When HfCl4 adsorbed on a full inhibitor layer of butyltrihydroxysilane (bound by Si(nBu)(OH)3 + OH* → SiC4H11O3* + H2O; 4.2 per nm²) on amorphous HfO2 with 6.7 OH/nm² (1.19 nm² surface unit cell, gas-phase pressure of 10 Pa) is calculated with transition-state theory on optB88-vdW//r2SCAN+rVV10 (remark: not checked against measurements; one patch of a glass that a learned potential made; the reference layer relaxed to a lower form; with estimated vibrations), the log10 of the equilibrium fractional coverage by the intact molecule, ignoring reactions (250 °C) is -6.7.